PBEsol gives the (11-20) facet of BeK₂Rb₂As₂ in No. 166 (8.5 Å film) an electron affinity of 2.45 eV. r2SCAN gives the (10-10) facet of Fr₃OI in No. 194 (14.1 Å film) an electron affinity of 1.47 eV. sX-LDA predicts that the (10-10) surface of GaAl2N3 in P31m (9.4 Å film) has an electron affinity of 3.19 eV. SCAN gives the (110) facet of AcOH in No. 216 (6.2 Å film) an electron affinity of 0.76 eV. TASK gives the (110) facet of AcBr₂I in No. 63 (8.9 Å film) an electron affinity of 1.57 eV. vdW-DF2 gives a sheet of Sb3AsSe6 in P21/m (2 layers) an electron affinity of 4.76 eV. HISS+SOC gives the (10-11) facet of RbBS₂ in No. 167 (11.2 Å film) an electron affinity of 2.04 eV. r2SCAN predicts that the (11-20) facet of Zn₃MgSSe₃ in No. 156 (6.0 Å film) has an electron affinity of 3.23 eV.